Computed values

With binary-encounter-Bethe (BEB) theory on G0W0 levels//ωB97X-D3(BJ), we obtain for gaseous TeH(SiH3) (name: hydrido(silyl)tellurium) (remark: not checked against measurements) an electron energy E<sub>max</sub> at peak ionization cross section of 53 eV.
With DD-r2SCAN, we obtain for a vacant O site neighboring Mg on the Hf site in baddeleyite-type hafnia (O site, CN = 3 (Hf), d<sub>avg</sub> = 2.08 Å, M = 1 μB (q = +1), 0 μB (q = 0)) (remark: one charge is never the lowest (negative U); the host also self-traps holes; from an extrapolated curve; such barriers missed their lab check, and real ones can be far lower) a classical thermal barrier for hole capture from the 1D configuration-coordinate model, starting charge state 0 of 0.00 eV and a Marcus barrier for hole capture in charge state 0 of 0.01 eV.
With harmonic transition-state theory on RPBE//rev-vdW-DF2, we obtain for the elementary step (CH₃)₂NNH₂* → N(CH₃)₂* + NH₂* over Ru(0001) in the presence of 9.8 preadsorbed NH species per nm² (1.02 nm² of surface per periodic cell) (remark: the layer rearranges into a higher form than its reference, and a lower one may exist; any barrier to entering the layer is left out; may be too fast, as any rise to the separated fragments isn't counted) a log10 of the unblocked reaction probability per gas-surface encounter at 300 °C (no blocking by the layer) of -21.1.
With r2SCAN ΔSCF on r2SCAN+rVV10 geometries, we obtain for a C atom (bonded to O, and to Ge of the surface) of intact adsorbed CO on clean Ge(100)-p(2×2) surface with asymmetric dimers (surface coverage 0.78 nm⁻²) (remark: not checked against measurements) an initial-state contribution to the carbon 1s chemical shift from carbon bonded to oxygen in CO vapour of 1.48 eV.
With r2SCAN+rVV10, we obtain for RuCp2 adsorbed on α-cristobalite SiO2(101) with 4.9 Cl per nm² (associative (non-dissociative) adsorption at 0.61 nm⁻²) a net charge of the adsorbed species by Bader partitioning of 0.01 e and an adsorption-induced vacuum level shift of -0.07 eV.
With ωB97M-V/SMD//B3LYP-D4, we obtain for the second transition state in the aqueous cleavage of the Si-C bond of Si(OH)F2-CH2SiH3 (a cluster model of SiC or SiCO) by water (helped by ethylenediamine) (3 further explicit waters, etchant at 1 mol/L, associative path; at this point: Si-C breaks and 2 H transfers) a Wiberg bond index (WBI) for the Si-C bond to the departing group of 0.19, an IAO charge on the central Si atom of 1.92 e and an IAO charge on the leaving C of -1.21 e.
Calculations on the reaction Rh(C2H4)2(acac)* → Rh(C2H4)(acac)* + C2H4* on Rh(211) precovered with 7.3 CO per nm² (1.78 nm² cell, acac: acetylacetonate) with harmonic transition-state theory on optB88-vdW//rev-vdW-DF2 (remark: the same calculation in rev-vdW-DF2 missed its lab check on clean surfaces' barriers; the barrier may be far too high, as the path may not begin at the reactant's lowest pose; a lower path may have been missed; DFT didn't follow the whole path; may be too fast, as any rise to the separated fragments isn't counted) yield a log10 k<sub>fwd</sub> (s⁻¹) at 200 °C of -3.4, a log10 k<sub>fwd</sub> (s⁻¹) at 300 °C of -0.7, a log10 k<sub>fwd</sub> (s⁻¹) at 400 °C of 1.2 and a log10 of the unblocked reaction probability per gas-surface encounter at 300 °C (no blocking by the layer) of -4.2.
With r2SCAN+rVV10, we obtain for the reaction ZnEt2 → ZnEt* + Et* (dissociative adsorption) on monolayer MoS2, with one top S in 16 missing (lateral cell area of 1.40 nm²) a transition-state interatomic distance of the Zn–S bond made in the reaction of 2.56 Å, a transition-state interatomic distance of the C–Mo bond made in the reaction of 2.71 Å, a transition-state interatomic distance of the Zn–C bond broken in the reaction of 2.25 Å and a lower bound on the magnitude of the imaginary frequency at the transition state of 211 cm⁻¹.
With rev-vdW-DF2, we obtain for CH<sub>2</sub>CHCH<sub>2</sub> adsorbed on Al/Cu-terminated θ-CuAl<sub>2</sub>(101) (remark: this method missed its lab check; the surface itself rearranges) a formation energy referenced to gas-phase CH<sub>4</sub> and H<sub>2</sub> of 2.65 eV.
Calculations on Mg interstitial at the c-type screw TD in aluminum nitride (AlN) (space group P6<sub>3</sub>mc, No. 186) (pure screw, b = [0001] along its own line, minimum-energy core found, single defect in a cell 10.0 Å long along the line) with DFT-r2SCAN yield a distance between magnesium and its closest atom in the bulk, charge +2 of 2.01 Å and a Löwdin atomic charge on Mg in the bulk (q = +2) of 1.74 e.
With DFT-r2SCAN, we obtain for an O atom (bonded to 1 In and 2 Ga at 1.88 to 2.21 Å) in amorphous In-Ga-Zn oxide (In:Ga:Zn = 2:1:1) (defect-free, quenched sample 8) (remark: such values missed their lab check; a learned potential made the glass) a nuclear quadrupole coupling constant C_Q of ¹⁷O of 5.37 MHz and an asymmetry parameter of the nuclear quadrupole interaction of 0.32.
Calculations on Bi on Mg's site in rutile MgF2 (space group P42/mnm) with DFT-HSE06 yield a distance between Bi and its nearest neighbor F in the +3 charge state of 1.98 Å, a distance of the Bi atom from the lattice site, charge +3 of 0.00 Å, a distance between Bi and its nearest neighbor F in the +2 charge state of 2.10 Å, a distance of the Bi atom from the lattice site, charge +2 of 0.03 Å, a distance between Bi and its nearest neighbor F in the +1 charge state of 2.18 Å and a distance of the Bi atom from the lattice site, charge +1 of 0.16 Å.